When the (001) surface of β-TaNO in P21/c (10.3 Å film) is calculated with DFT (PBE), the E_surf is 1.56 J m-2.
We ran r2SCAN+D3(BJ) on the (010) surface of LiTi2O4 in Imm2 (4.0 Å film) (remark: doubtful: it includes the strain energy of another functional's geometry) and found that its E_surf is 0.96 J m-2.
When the (110) facet of rock salt lithium hydride (8.5 Å slab) is calculated with MACE-MPA-0 (machine-learned potential), the E_surf is 0.93 J m-2.
When the (100) facet of orthorhombic InGaAl₃As₅ in No. 44 (4.1 Å slab) is calculated with PBEsol+D3(BJ) (remark: doubtful: it includes the strain energy of another functional's geometry), the E_surf is 0.86 J m-2.
When the (010) surface of δ-CsPbI3 in Pnma (7.1 Å film) is calculated with DFT (r2SCAN) (remark: doubtful: it includes the strain energy of another functional's geometry), the E_surf is 0.18 J m-2.
When the (110) facet of tetragonal CoNiAl₂ in No. 123 (6.1 Å slab) is calculated with MACE-MPA-0 (machine-learned potential), the E_surf is 1.78 J m-2.
When the (11-20) facet of rhombohedral HgZnSe₂ in No. 160 (10.4 Å slab) is calculated with WC (remark: doubtful: it includes the strain energy of another functional's geometry), the E_surf is 0.23 J m-2.
When the (11-20) surface of CdZnTe2 in R3m (8.9 Å film) is calculated with DFT (PBEsol), the E_surf is 0.27 J m-2.
When the (100) surface of RhNiAs in P4/nmm (8.9 Å film) is calculated with DFT (PBEsol), the E_surf is 1.77 J m-2.
When the (100) facet of tetragonal diplatinum silicide (5.9 Å slab) is calculated with DFT (PBEsol), the E_surf is 1.80 J m-2.
We ran DFT (PBE) on the (100) surface of In6Al in C2/m (11.7 Å film) and found that its E_surf is 0.31 J m-2.
When the (100) facet of orthorhombic copper germanium selenide in No. 44 (4.0 Å slab) is calculated with PET-OMat-S (machine-learned potential), the E_surf is 0.25 J m-2.